First-principles data

Crystal  Symmetry  Case  Functional  Remark  Result
ordered W0.5Mo0.5S1.5Te0.5  -  2D form  PBEsol  doubtful  directional harmonic mean hole mass ⟨1/mh*⟩⁻¹ 0.622 m₀
Li2TeS4  I-42m  -  optPBE-vdW  doubtful  directional harmonic mean hole mass ⟨1/mh*⟩⁻¹ 0.721 m₀
tetragonal SrHfO3  -  -1.5% [110] uniaxial strain  PBEsol  doubtful  directional harmonic mean hole mass ⟨1/mh*⟩⁻¹ 0.771 m₀
RbLi2BrCl2  Immm, no. 71  +1.6% [010] uniaxial strain  HSE06  doubtful  directional harmonic mean hole mass ⟨1/mh*⟩⁻¹ 1.500 m₀
NiPtO3  R-3  -  PBEsol  doubtful  directional harmonic mean hole mass ⟨1/mh*⟩⁻¹ 2.091 m₀
CaTiIrGa  F-43m, no. 216  -  SCAN  doubtful  directional harmonic mean hole mass ⟨1/mh*⟩⁻¹ 0.915 m₀
ordered AlP0.5Sb0.5  I-42d, no. 122  -  MS1  -  directional harmonic mean hole mass ⟨1/mh*⟩⁻¹ 0.366 m₀
CS2  P4_2/mnm, no. 136  at 1.5 gigapascals  r2SCAN+rVV10  doubtful  directional harmonic mean hole mass ⟨1/mh*⟩⁻¹ 0.808 m₀
Na2TlNbO4  I-42m  -1% biaxial strain in the (110) plane  optB86b-vdW  -  directional harmonic mean hole mass ⟨1/mh*⟩⁻¹ 2.611 m₀
MgHgZnTe3  Imm2, no. 44  -  TPSS  -  directional harmonic mean hole mass ⟨1/mh*⟩⁻¹ 0.208 m₀
Na2PdI6  R-3  -  r2SCAN+D3(BJ)  -  directional harmonic mean hole mass ⟨1/mh*⟩⁻¹ 0.571 m₀; shear modulus (VRH average) 7.85 GPa; aggregate Young's modulus Y (VRH) 20.25 GPa; C11 29.91 GPa; C12 11.69 GPa
Ba3Ga2O6  I4/mmm, no. 139  -  MGGAC  -  directional harmonic mean hole mass ⟨1/mh*⟩⁻¹ 1.212 m₀